First-principles data

1. C49 TiSi2 (Cmcm), (001) surface, 8.9 Å film: DFT (PBE) mean distance to the nearest neighbour 2.482 Å, distance between the film's outermost nuclei 7.407 Å, shortest distance between two atoms 2.373 Å
2. LiSbO2 (P4mm), 2D form, 1 monolayer: rev-vdW-DF2 mean distance to the nearest neighbour 1.990 Å, height between the outermost atoms 1.492 Å, lattice constant a 3.747 Å
3. ordered ZnS0.5Se0.5(11-20) (R3m), t_film = 5.9 Å: DFT (PBE) mean distance to the nearest neighbour 2.335 Å, distance between the film's outermost nuclei 4.374 Å, shortest distance between two atoms 2.277 Å
4. matlockite (PbFCl) (P4/nmm), (100) face, t_film = 10.2 Å: DFT (PBEsol) mean distance to the nearest neighbour 2.582 Å, distance between the film's outermost nuclei 8.157 Å, shortest distance between two atoms 2.276 Å